Calculations on HCHO* dissociation to CH$_2$* and O* on the Ir(111) surface with 1.9 preadsorbed EtCp ligands per nm² (1.61 nm² cell) with RPBE//rev-vdW-DF2 (remark: the clean surface's cell may differ in width) yield a ΔΔE_TS (covered − clean, each vs. gas phase) of 0.45 eV.
Calculations on an ordered monolayer of the thiol C11H24S (R-SH → RS* + ½ H2, R = undecyl) on bare Ni(111) (3.85 molecules per nm², 1 per cell) with optB88-vdW on rev-vdW-DF2 geometries (remark: not checked against measurements) yield a ΔE$_{rxn}$ per molecule (vs uncoated surface + gas, negative if favourable) of -2.79 eV.
Calculations on the recoil ejection of S from the surface of molybdenum (110) (clean starting surface, added sulfur coverage 14.3 nm⁻²) (kick along the outward normal to the S atom, which has 1 S-Mo bond to the surface and is outermost, 0.84 nm² cell at 0 K) with r2SCAN molecular dynamics (remark: this method missed its lab check on differences between elements' cohesive energies; from the kinematics of one elastic head-on hit from behind, so not a sputtering threshold) yield a min. He ion impact energy for threshold recoil of 15.4 eV, a min. Ne ion impact energy for threshold recoil of 6.40 eV, a min. Ar ion impact energy for threshold recoil of 6.14 eV, a min. Kr ion impact energy for threshold recoil of 7.58 eV, a min. Xe ion impact energy for threshold recoil of 9.62 eV and a minimum electron kinetic energy needed to reach the recoil threshold of 82.1 keV.
With HSE06, we obtain for a tantalum-on-hafnium substitution neighboring a magnesium-on-hafnium substitution in hafnium(IV) oxide (HfO$_2$) in Pca2$_1$, No. 29 (charge 0, spin 1/2, about C1 symmetry, nucleus: O with 1 Mg at 2.10 Å and 2 Hf at 2.24 Å, with the most spin) (remark: this charge is never the stable one; the electron may be partly the host's own) a ¹⁷O principal hyperfine coupling constant (smallest in magnitude) of 77.7 MHz, an oxygen-17 hyperfine interaction tensor eigenvalue with the middle absolute value of 79.1 MHz, a ¹⁷O HFC principal value A$_{ii}$ (greatest in magnitude) of -301 MHz and a core-polarization contribution to the ¹⁷O isotropic hyperfine coupling constant of 108 MHz.
Calculations on an O atom (neighbours Zn at 1.98 Å (which has 4 O), Zn at 1.99 Å (4 O), Zn at 2.02 Å (4 O), In at 2.07 Å (5 O)) in low-density amorphous InGaZnO$_4$ (4.75 g/cm³) (defect-free, quenched sample 5, 1 eV broadening, energy scale calibrated to ZnO's measured peak) with LAK with a full core hole on r2SCAN geometries (remark: not checked against measurements; a learned potential made the glass) yield a cross section at the 1st of 2 maxima in the O K-edge NEXAFS spectrum of 1.25 Mb and an O K-edge absorption cross section at the 2nd of 2 peaks of 0.53 Mb.
With rev-vdW-DF2, we obtain for the band of the Si-O stretch of OH bonded to Si (the lower in wavenumber of 2 such; one mode per cell) at the reacting site after the step O-H* + Mo(NtBu)2(NMe2)2 → O-Mo(NtBu)2(NMe2)* + HNMe2 on α-cristobalite SiO$_2$(101) with a single-silanol density of 4.9 nm⁻² (1.6 nm² cell) (remark: the product may have lower forms) an average length of the bonds undergoing the stretching vibration of 1.646 Å.
With r2SCAN-D4/SMD//B3LYP-D4 with no outer waters and a literature proton hydration energy, we obtain for H⁺ release from [Hg(C$_2$H$_8$N$_2$)(H$_2$O)$_3$]²⁺ yielding [Hg(C$_2$H$_8$N$_2$)(OH)(H$_2$O)]⁺ + H$_2$O in water (ligand, in any protonation state: ethylenediamine) (remark: the same calculation in ωB97M-V/SMD missed its lab check; the method's mean absolute error on like measurements is 4.0 log units) a −log K$_a$ at 25 °C of -0.2.
Calculations on interstitial sulfur diffusion in theta-aluminum(III) oxide (path: the lowest for long-range travel along one line, charge 0) with GGA-PBEsol (remark: not checked against measurements) yield a diffusion barrier of 0.18 eV, an activation volume for migration (positive when the barrier increases with pressure) of 1.9 Å^3, a ∂E$_m$/∂ε$_{biax}$ in the (001) plane, tensile strain positive of 57 meV/% and a strain coefficient of the migration energy under uniaxial tension along [100] of 22 meV/%.
With PBEsol ΔSCF on r2SCAN+rVV10 geometries, we obtain for a surface Al atom (bonded to H and 3 N; 0.1 Å above the adsorbate-free surface's top heavy atom; one of 2 alike) beside reacted trisilylamine (split into H7NSi3 (on N) and 2 × H (on Al)) on bare AlN(10-10) (coverage 1.08 per nm²) (remark: its lab check passed, but had no case like this; its calibration, in a metal, may not carry over; other products may be lower) an E$_B$(Al 2p3/2) (adsorbate-free surface E$_{vac}$ = 0, calibrated to one experimental line) of 77.83 eV.
Calculations on CH$_3$C adsorbed on Al/Cu-terminated η2-CuAl(001) (axes b < c < a) with RPBE//rev-vdW-DF2 (remark: the same calculation in rev-vdW-DF2 missed its lab check) yield a formation energy relative to CH$_4$(g) and H$_2$(g) of 2.70 eV.
Calculations on the reaction H2O(g) → O(surface) + H2(g) on clean Pd(111) surface after uptake of 11.4 O atoms/nm² (0.79 nm² cell) with rev-vdW-DF2//r2SCAN+rVV10 (remark: r2SCAN+rVV10 missed its lab check; a rebuilt layer, which a real surface needn't reach; its electronic state is in doubt; r2SCAN+rVV10's magnetism here may be an artefact) yield an integral reaction energy at this coverage, averaged from zero coverage of 1.51 eV.
Calculations on CH$_3$CH$_2$OH(ad) → CH$_2$CH$_2$OH(ad) + H(ad) on Cp/Rh(111) (Cp precoverage 1.9 × 10¹⁴ cm⁻²) (1.57 nm² cell) with rev-vdW-DF2 (remark: not checked against measurements) yield a reaction energy with each species adsorbed separately of 0.00 eV.
Calculations on the (100) surface plane of germanium (Ge) in Fd$\bar{3}$m, No. 227 (19.9 Å slab, cut between atomic planes 1.42 Å apart, reconstructed in a cell of 8.03 × 8.03 Å, for the Ge atom 0.83 Å below the outermost atom) with r²SCAN yield a q$_{Bader}$ of 0.03 e and a minimum Ge-Ge distance of 2.445 Å.
Calculations on the homogeneous gas-phase protolytic reaction between MoCl$_4$ and CH$_3$CH$_2$OH producing Mo(CH$_3$CH$_2$O)Cl$_3$ and HCl with r2SCAN-D4//ωB97X-D3(BJ) (remark: the same calculation in ωB97M-V missed its lab check on activation energies; the saddle lies below the separated products) yield a TS enthalpy relative to isolated reactants (triplet surface, T = 298 K) of -15.9 kJ/mol.
Calculations on the etch step F2(g) → F (on a further Ge) + F (on its neighbour Ge and a further Ge), with the surface's Ge-Ge parted (the first reaction of F2 near the Si-Ge back bond of (*Ge)2SiF2; once the site has reacted with 1 F2) on Si0.5Ge0.5(100)-(2×1), with one F on each dimer atom (near the site: one Ge atom starts bonded to Si at 2.37, Ge at 2.43, Ge at 2.44, Ge at 2.44 Å, 1.22 nm² cell) with RPBE//r2SCAN+rVV10 (remark: not checked against measurements; one random arrangement of the alloy) yield an adsorption energy E$_{ads}$ prior to reaction, with negative values for exothermic adsorption of 0.19 eV and a reaction energy relative to the separated reactants of -3.79 eV.
With RPBE ΔSCF on r2SCAN+rVV10 geometries, we obtain for a surface Al atom (bonded to 4 Al, and to Cl and W of the adsorbate; 1.2 Å above the adsorbate-free surface's top heavy atom) beside the adsorbed product of the step WCl4* → WCl3* + Cl* (earlier: WCl5 dissociates at its bond to Cl) on clean Al(111) surface (coverage 0.91 per nm²) (remark: its lab check passed, but had no case like this; the product may have lower forms) an Al 2p3/2 BE (vs. E$_F$, one-point calibration to experiment) of 72.73 eV and an Al 2p3/2 CLS relative to the substrate component of 0.08 eV.
With r²SCAN, we obtain for Cl at the [1$\bar{2}$10](20$\bar{2}$1) STGB in hcp Ru (tilt axis [1$\bar{2}$10], boundary plane (20$\bar{2}$1)) (most stable site, one solute atom per 0.72 nm²) a shortest Cl-Ru distance from the solute of 2.28 Å, a Cl solute charge from Bader analysis of -0.50 e and a Voronoi volume of the Cl solute of 14.8 Å^3.
Calculations on V_In with added H near the a-HfO$_2$/a-In$_2$O$_3$ interface (0.8 Å into the amorphous In2O3 from interface 1) with HISS (remark: one site in one model; includes a wider rearrangement of the stack; involves a charge at which the stack's own anions bond to each other; the same calculation in HSE06 missed its lab check) yield a +3/+2 trap level above the valence band edge of amorphous In$_2$O$_3$ of 1.31 eV.
With HSE06 ΔSCF on r2SCAN+rVV10 geometries, we obtain for a surface N atom (bonded to 2 Si, and to Si of the adsorbate; 0.2 Å below the adsorbate-free surface's top heavy atom) beside reacted SiHCl3 (split into Cl2HSi (on N and Si) and Cl (on Si)) on clean β-Si$_3$N$_4$(0001) surface (coverage 0.67 per nm²) (remark: its lab check passed, but had no case like this; the surface is metastable, as it has a lower form; other products may be lower) an E$_B$(N 1s) (adsorbate-free surface E$_{vac}$ = 0, calibrated to one experimental line) of 403.70 eV and a N 1s CLS relative to the substrate component of 1.04 eV.
Calculations on a Ga atom (with a share of the trapped electrons; neighbours O at 1.86, 1.93 and 2.02 Å; nearest metal Zn at 2.50 Å; 3.48 Å from the defect) at interstitial H (charge -1; as a hydroxyl; nearest metals Zn at 2.4 Å, Zn at 2.4 Å, Zn at 2.6 Å, Zn at 2.7 Å and Zn at 3.2 Å) in a-Ga-Zn-O (cation ratio Ga:Zn = 1:1) with LAK on r2SCAN geometries (remark: such values missed their lab check; a learned potential made the glass; metals trap two of the electrons; includes a lasting rearrangement of the glass) yield a ⁷¹Ga quadrupole coupling C_Q (eQV_zz/h) of -30.9 MHz and an electric-field-gradient (EFG) asymmetry η of 0.64.
With r²SCAN, we obtain for a gallium monovacancy neighboring a magnesium-on-gallium substitution in wurtzite gallium mononitride (net spin 3 μB at charge -1 and 2 μB at charge -2) (remark: the spin is unsure; the pair isn't bound at some charges; such barriers missed their lab check, and real ones can be far lower) a Marcus barrier height for electron trapping at the defect with charge -1 of 0.38 eV and a Marcus hole-capture barrier, q = -2 of 0.51 eV.
With r²SCAN, we obtain for a germanium-on-yttrium substitution neighboring a fluorine-on-oxygen substitution in bixbyite yttrium sesquioxide (in its lowest form at each charge) (remark: not checked against measurements) a lowest eigenvalue of the elastic dipole tensor in charge state 0 (positive for lattice expansion) of 3.0 eV, an intermediate eigenvalue of the elastic dipole tensor in charge state 0 (positive for lattice expansion) of 3.7 eV and an elastic dipole tensor, max. principal value (q = 0, > 0 for expansion) of 6.8 eV.
With HSE06 on r2SCAN geometries, we obtain for an O atom (bonded to 3 In and 1 Zn; 3.09 Å from the defect) at an O vacancy with one H 3.9 Å away (charge -1; as H on metal; the missing O was bonded to 2 In and 1 Zn; the metals nearest to the vacant site are Ga at 1.1 Å, Zn at 1.8 Å, Zn at 2.0 Å, In at 3.3 Å and Zn at 3.4 Å) in amorphous In-Ga-Zn oxide (In:Ga:Zn = 3:1:1) (remark: such values missed their lab check; a learned potential made the glass; it may ionize in a larger cell; metals trap two of the electrons, and in HSE06 such forms are almost never as stable as charge +1) a C_Q (e²qQ/h) of ¹⁷O of 3.39 MHz.
Calculations on a surface O atom (bonded to H and Ga, and to Al of the adsorbate; 0.1 Å below the adsorbate-free surface's top heavy atom; one of 2 alike) beside the adsorbed product of the step O-H* + AlCl3 → O-AlCl2* + HCl on hydroxylated (010) surface of β-Ga$_2$O$_3$ with OH densities of 5.8 nm⁻² (terminal) and 5.8 nm⁻² (bridging) (coverage 0.73 per nm²) with r2SCAN on r2SCAN+rVV10 geometries (remark: the product may have lower forms) yield an initial-state Bader charge of O (no core hole) of -1.39 e, a Q$_{Bader}$ of O (final state, incl. core-hole charge) of -0.86 e and an initial-state ΔBE(O 1s) range across like atoms (max − min) of 0.10 eV.
With optB88-vdW//rev-vdW-DF2, we obtain for the reaction Ni(iPr-amd)2* → Ni(iPr-amd)* + iPr-amd* on Al/Ni-terminated NiAl(110) precovered with 1.8 CH3CH(CH2)CH3 per nm² (1.64 nm² cell, iPr-amd: N,N'-diisopropylacetamidinate) (remark: the same calculation in rev-vdW-DF2 missed its lab check on clean surfaces' barriers; the barrier may be far too high, as the path may not begin at the reactant's lowest pose; the surface itself rearranges; the layer rearranges into a higher form than its reference, and a lower one may exist; the clean surface was searched harder than the layer; it binds differently on the clean surface) a ΔΔE_TS (covered − clean, each vs. gas phase) of 1.36 eV.
Calculations on the reaction Si-O + HBr → Si-Br + H-O of one molecule with one Si-O bond in amorphous silicon oxycarbide with 9% C and no H (modelled as Si42C10O64) (at one 1.65 Å bond picked for a low transition state, with the attacked Si bonded to 3 O and 1 C, and the leaving O to 2 Si at an angle of 92° to the bond) with r2SCAN+rVV10 (remark: the glass is a bond-switching model) yield a change in zero-point energy on forming the prereaction complex from the gas-phase molecule and the empty glass of 0.04 eV and a change in zero-point energy on reaction (from the free molecule and the empty glass) of 0.14 eV.
Calculations on a near-interface N vacancy complexed with 2 H atoms at Si$_3$N$_4$/Si(001) (3.7 Å into the amorphous Si3N4 from interface 1) with r²SCAN (remark: one site in one model; one charge is only metastable; the passivant doesn't stay bonded at the defect; the same calculation in HSE06 missed its lab check) yield a (+1/0) charge transition level above the Si VBM of 1.32 eV.
Calculations on an H atom (neighbours Ga at 1.57 Å (which has 4 O); nearest O at 2.52 and 2.61 Å) at an O vacancy with one H 2.6 Å away (charge -1; as H on metal; the missing O was bonded to 1 In and 2 Ga; the metals nearest to the vacant site are Ga at 1.4 Å, In at 1.9 Å, Ga at 2.1 Å, Zn at 3.1 Å and Ga at 3.4 Å) in a-InGaZnO (In:Ga:Zn = 1:4:1) with LAK on r2SCAN geometries (remark: such values missed their lab check, which had only other elements; a learned potential made the glass; metals trap two of the electrons, and in HSE06 such forms are almost never as stable as charge +1) yield a ²H quadrupole coupling C_Q (eQV_zz/h) of 0.072 MHz and an electric-field-gradient (EFG) asymmetry η of 0.12.
With r2SCAN-D4/SMD//B3LYP-D4 with 12 explicit outer waters, we obtain for the aqueous-phase reaction Y(C$_2$H$_5$O$_7$P$_2$)(H$_2$O)$_6$ → Y(C$_2$H$_4$O$_7$P$_2$)(H$_2$O)$_4$⁻ + 2 H$_2$O + H⁺ (ligand, in any protonation state: 1-hydroxyethane-1,1-diphosphonate) (remark: the same calculation in ωB97M-V/SMD missed its lab check; the method's mean absolute error on like measurements is 2.6 log units) a −log K$_a$ at 25 °C of 6.7.
Calculations on a lead-on-zinc substitution in MgZnO$_2$ in Pmc2$_1$, No. 26 (an ordered alloy) with G₀W₀@r2SCAN + r2SCAN relaxation energies (remark: spin-orbit coupling matters here, and is left out; the host's gap may be too narrow; not converged with the cell's size; not checked against measurements) yield a (1+/0) donor level above the valence band of 2.45 eV.
Calculations on an O atom (bonded to 2 In and 1 Ga at 1.80 to 2.29 Å) in a-In-Ga-O (cation ratio In:Ga = 1:2) (defect-free, quenched sample 6) with r2SCAN with semicore states (remark: such values missed their lab check; a learned potential made the glass) yield a C_Q (e²qQ/h) of ¹⁷O of -4.26 MHz.
Calculations on a shorted capacitor of polar (Pca21) Hf0.5Zr0.5O2 (001) between Hf(0001) electrodes (8 cation planes thick, ordered alloy, hcp Hf strained to fit the film, abrupt single-domain model, polarization counted from cubic fluorite, polarized from bottom to top, with one O moved from the film's outermost layer into the electrode at the bottom interface, one per 79 Å², neutral cell, planes counted from the interface that the polarization points away from) with r2SCAN+rVV10 (remark: not checked against measurements; the electrode is strained by up to 5.1%) yield an average cation Bader charge in cation layer 1 of 2.22 e, an average cation Bader charge in cation layer 2 of 2.67 e, an average cation Bader charge in cation layer 3 of 2.67 e, an average cation Bader charge in cation layer 4 of 2.67 e, an average cation Bader charge in cation layer 5 of 2.67 e and an average cation Bader charge in cation layer 6 of 2.67 e.